Simulation summary

Q: What does DFT (PBEsol) give for trigonal Ga3In3N4Sb2 [P3m1, #156]?
A: The density of states within about 0.4 eV of the Fermi level is 0.230 states/eV per atom.

Q: What does DFT (PBEsol) give for triclinic W4Ti [P-1, #2]?
A: The density of states within about 0.4 eV of the Fermi level is 0.628 states/eV per atom.

Q: What does hybrid DFT (HSE06) give for triclinic PtNiV10 [P-1, #2]?
A: The density of states within about 0.4 eV of the Fermi level is 0.636 states/eV per atom.

Q: What does DFT (LDA) give for rhombohedral Ga2Mg6Ca3Sr [R3m, #160]?
A: The density of states within about 0.4 eV of the Fermi level is 0.630 states/eV per atom.

Task: estimate the rev-vdW-DF2 result for orthorhombic Co4YbCaGe4 [Cmmm, #65].
Answer: density of states within about 0.4 eV of the Fermi level 0.564 states/eV per atom and energy of mixing from YbCo2Ge2 and CaCo2Ge2 in the I4/mmm structure 0.552 meV/atom

Task: estimate the DFT (r2SCAN) result for trigonal WHfVC3 [P-3m1, #164].
Answer: density of states within about 0.4 eV of the Fermi level 0.390 states/eV per atom

Task: estimate the vdW-DF3-opt1 result for Cr3Si-type PtNb3.
Answer: density of states within about 0.4 eV of the Fermi level 1.114 states/eV per atom

Q: What does DFT (PBEsol) give for monoclinic Ga2InTe2 [Cm, #8]?
A: The density of states within about 0.4 eV of the Fermi level is 0.326 states/eV per atom, the highest zone-centre vibration of the computed cell is 144.3 cm⁻¹ and the energy of mixing from In3Te2 and Ga3Te2 in the R-3m structure is 4.284 meV/atom.